First-principles data

compound & space group & method & absorptive part ε2 of the interband dielectric function averaged from 800 to 2500 nm \\
\hline
AlGaZn2Sr & Imm2, no. 44 & r2SCAN & 18 \\
HfNb2Sn & P4/mmm & r2SCAN & 39 \\
Au2Cu3Pt & Cmmm, no. 65 & r2SCAN & 26 \\
Co2NbTi & P4/mmm, no. 123 & r2SCAN & 27 \\
GaNi2Ti2 & P4/mbm, no. 127 & r2SCAN & 38 \\
Cu8Rb3S6 & C2/m, no. 12 & r2SCAN & 1.4 \\
GaAu2LaSi & P4/nmm, no. 129 & r2SCAN & 23 \\
Zr3PSe3 & P21/m, no. 11 & r2SCAN & 16 \\